## W diffusion along the Σ13 (510)[001] symmetric tilt grain boundary in bcc Mo
RPBE results
remark: the same calculation in r2SCAN missed its lab check
migration barrier of the pair of substitutional W and a vacancy on Mo sites (along [001]): 1.28 eV
migration barrier of the pair of substitutional W and a vacancy on Mo sites (along [1-50]): 2.81 eV
migration barrier of the W interstitial or interstitialcy (along [001]): 1.37 eV